cadmium metaarsenate [P-31m, no. 162] by PBE → softest optical mode frequency at q = 0 (negative if unstable) 122.4 cm-1
SnSi3O8 [C2/m, no. 12] by PBEsol → softest optical mode frequency at q = 0 (negative if unstable) 172.7 cm-1, average electronic part of the relative permittivity 3.792, polarization-averaged long-wavelength refractive index 1.947
cubic BaSnO3 [Pm-3m], -1% uniaxial strain along [111] by PBEsol → softest optical mode frequency at q = 0 (negative if unstable) 123.8 cm-1
InGa2As3 [I-4m2, no. 119], +0.8% biaxial strain in the (001) plane by GFN1-xTB (tight binding) → softest optical mode frequency at q = 0 (negative if unstable) 36.41 cm-1
ZrVCl6 [Fm-3m, no. 225] by SevenNet-0 (machine-learned potential) (remark: not the ground state) → softest optical mode frequency at q = 0 (negative if unstable) -45.73 cm-1
ZrSiC2 [R3m] by SevenNet-l3i5 (machine-learned potential) → softest optical mode frequency at q = 0 (negative if unstable) 148.3 cm-1
HfCo2 [Fd-3m, no. 227] by r2SCAN → softest optical mode frequency at q = 0 (negative if unstable) 118.3 cm-1
Sc3Ru2 [P63/m] by PET-MAD-S 1.6 (machine-learned potential) → softest optical mode frequency at q = 0 (negative if unstable) 20.71 cm-1
hcp cadmium by LDA → softest optical mode frequency at q = 0 (negative if unstable) 40.16 cm-1
Cs2BaPbCl6 [P4/mmm, no. 123] by MACE-MPA-0+D3(BJ) (machine-learned potential) → softest optical mode frequency at q = 0 (negative if unstable) -51.67 cm-1
In2GaP3 [Imm2, no. 44], +6.75% shear strain between [010] and [001] by r2SCAN → softest optical mode frequency at q = 0 (negative if unstable) 70.36 cm-1
PbSrSn2O6 [I-42m, no. 121] by MACE-MPA-0 (machine-learned potential) → softest optical mode frequency at q = 0 (negative if unstable) -96.91 cm-1
Ba2ZrSnO6 [Fm-3m, no. 225], on the lattice of Ba2TiSnO6 by PBEsol → softest optical mode frequency at q = 0 (negative if unstable) -61.85 cm-1, average electronic part of the relative permittivity 4.600, polarization-averaged long-wavelength refractive index 2.145, Δn (ne − no) 0.000
TiCoPtAl [P4mm, no. 99] by MACE-MPA-0 (machine-learned potential) → softest optical mode frequency at q = 0 (negative if unstable) 126.0 cm-1
Hg5Se2Te3 [R3m, no. 160] by PET-MAD-S 1.6 (machine-learned potential) → softest optical mode frequency at q = 0 (negative if unstable) 10.65 cm-1
A15 V3Pb by PBEsol → softest optical mode frequency at q = 0 (negative if unstable) 66.33 cm-1
half-Heusler HfPtGe by PBE → softest optical mode frequency at q = 0 (negative if unstable) 164.7 cm-1, Δn (ne − no) 0.000
MgPbZn2Te4 [P-4m2] by PBE → softest optical mode frequency at q = 0 (negative if unstable) 14.30 cm-1
NaLiCl2 [P4/mmm] by WC → softest optical mode frequency at q = 0 (negative if unstable) 30.23 cm-1
B2 AuMg, +2.4% uniaxial strain along [001] by PBE → softest optical mode frequency at q = 0 (negative if unstable) 185.8 cm-1
hexagonal cadmium selenide by PBE+D3 → softest optical mode frequency at q = 0 (negative if unstable) 27.41 cm-1
Sc4In3N7 [C2/m, no. 12] by PBE → softest optical mode frequency at q = 0 (negative if unstable) 127.0 cm-1, average electronic part of the relative permittivity 9.620, polarization-averaged long-wavelength refractive index 3.102
NaAuCl2 [P4/mmm, no. 123] by WC → softest optical mode frequency at q = 0 (negative if unstable) 38.07 cm-1
Sr2HfRuO6 [C2/m, no. 12] by MACE-MPA-0 (machine-learned potential) → softest optical mode frequency at q = 0 (negative if unstable) 55.68 cm-1
Bi2Te2S, two-dimensional structure by PBE → softest optical mode frequency at q = 0 (negative if unstable) 33.31 cm-1
CdHg3Te4 [P-4m2], +1.5% shear strain between [100] and [001] by Stillinger-Weber (force field) → softest optical mode frequency at q = 0 (negative if unstable) 37.23 cm-1
LiSbSe2 [P3m1, no. 156] by PBEsol → softest optical mode frequency at q = 0 (negative if unstable) 64.87 cm-1
Mg3Ag13 [P4mm] by EAM (force field) → softest optical mode frequency at q = 0 (negative if unstable) 38.46 cm-1
AgS4Br [I41/a, no. 88] by PET-OMat-S (machine-learned potential) (remark: doubtful: it relaxed to a cell whose proportions differ from the given one's by over 8%) → softest optical mode frequency at q = 0 (negative if unstable) -152.3 cm-1
boron nitride [P63/mmc, no. 194], +1% biaxial strain in the (0001) plane by rVV10 → softest optical mode frequency at q = 0 (negative if unstable) 35.53 cm-1
wurtzite indium arsenide [P63mc, no. 186] by SevenNet-l3i5 (machine-learned potential) → softest optical mode frequency at q = 0 (negative if unstable) 48.65 cm-1
pyrite-type magnesium ditelluride [Pa-3, no. 205] by LDA → softest optical mode frequency at q = 0 (negative if unstable) 53.37 cm-1